compound  space group  experiment  theory  calculated VBM–CBM gap [eV]
Mg3VO4  P2/c  -  r²SCAN+U  2.7
BiCu3S3  P212121  optical gap = 1.4 eV (direct forbidden Tauc fit, optical absorption)  HSE06  1.6
CsK2SiF7  P4/mbm  -  r²SCAN+rVV10  6.6
MgAl2Se2S2  R-3m  -  HSE06+D3  3.3
Cu2NiSn3S8  R-3m  -  r²SCAN+rVV10  0.6
KAgMgSnO4  P21/c  -  HSEsol  2.8
K3AlH6  P21/c  -  HSEsol  3.9
LiAlSnSiN4  P2_1/c  -  r²SCAN  2.9
Fe5Co9NiSi5  P2_1  -  r²SCAN  0.0
CrTi2VN4  I-4m2  -  r²SCAN  0.0
Y2HfO5  Pnma  -  HSE06  5.3
KMgP  P4/nmm  -  HSE06 with spin-orbit coupling  2.5
YCdAsSe  P-3  -  r²SCAN+rVV10  1.4
LiHgZnInSe2S2  P1  -  r²SCAN+rVV10  1.5
Zn2Ge3O8  Cc  -  r²SCAN  2.4
KNaBaCu4O8  Pmmn  -  r²SCAN  1.0
Hg3TeSe2  Cc  -  r²SCAN+rVV10  0.0
NaCa6O6(O2)  P2_1/c  -  r²SCAN+U  0.3
RbK3Cu12Se8  Pm  -  r²SCAN  0.4
AgAlGe2Se4  P21/c  -  HSE06  2.2
Sc2NiBi2  R3m  -  HSE06+D3  0.0
PbCdBr4  P2/c  -  HSE06  3.9
antimony pentoxide (Sb2O5)  Pnma  Sb2O5 (phase not stated): band gap = 3.0 eV (anodic passive film on the metal)  HSE06  2.3
TiVO4  Pma2  -  HSE06  2.4